Calculated properties

LaO₉Ta₃ in Pnma, electrons in the conduction band by HSE06 + SOC → Seebeck coefficient at 900 K (doping 1e+18 per cm³) -750 μV/K, Seebeck coefficient at 900 K (doping 1e+19 per cm³) -552 μV/K, Seebeck coefficient at 900 K (doping 1e+20 per cm³) -353 μV/K, Seebeck coefficient at 900 K (doping 1e+21 per cm³) -152 μV/K
CaZrO3 in Cmcm, holes by r2SCAN + SOC → Seebeck coefficient at 900 K (doping 1e+18 per cm³) 882 μV/K, Seebeck coefficient at 900 K (doping 1e+19 per cm³) 684 μV/K, Seebeck coefficient at 900 K (doping 1e+20 per cm³) 486 μV/K, Seebeck coefficient at 900 K (doping 1e+21 per cm³) 290 μV/K